First-principles data

| Formula | Symmetry | Functional | Result |
|---|---|---|---|
| LaAg6In6 | Immm | r²SCAN | plasma frequency 4.81 eV; rms Fermi velocity 8.28 ×10⁵ m/s; resistivity times mean free path 18.4 ×10⁻¹⁶ Ω m²; lowest plasma frequency 4.49 eV; highest plasma frequency 5.34 eV; resistivity times mean free path along best axis 15.0 ×10⁻¹⁶ Ω m² |
| EuHI | P4/nmm | r2SCAN+rVV10 | other spins edge below the valence band top 2.30 eV; other spins edge above the conduction band bottom 0.44 eV |
| Sr4Sn5Si2 | P2/m | r²SCAN | plasma frequency 3.00 eV; rms Fermi velocity 4.85 ×10⁵ m/s; resistivity times mean free path 28.3 ×10⁻¹⁶ Ω m²; lowest plasma frequency 2.64 eV; highest plasma frequency 3.38 eV; resistivity times mean free path along best axis 25.0 ×10⁻¹⁶ Ω m² |
| NaCo5S8 | C2/m | r2SCAN shifted to the HSE06 gap | refractive index at 589 nm (along b) 3.79; refractive index at 589 nm (along c) 4.54; refractive index at 589 nm (perpendicular to the bc plane) 4.92 |